Compound; System; Theory; Remark; Core-level Mo 3d5/2 binding energy (from the Fermi level, calibrated to one measured line) [eV]; Core-level Mo 3d5/2 binding-energy shift (relative to the substrate's own line) [eV]; Initial-state part of the Mo 3d5/2 shift (relative to the substrate's own line) [eV]; Final-state (screening) part of the Mo 3d5/2 shift (relative to the substrate's own line) [eV]
Mo(110), with half a layer of O in threefold hollows (2×1); "surface Mo atom (bonded to H, O and 10 Mo; 1.1 Å below the adsorbate-free surface's top heavy atom) beside reacted GeH4 (split into GeH3 (on Mo) and H (on Mo)), coverage 0.89 per nm²"; r²SCAN ΔSCF on r²SCAN+rVV10 geometries; "its lab check passed, but had no case like this; other products may be lower"; 228.10; 0.20; 0.28; -0.08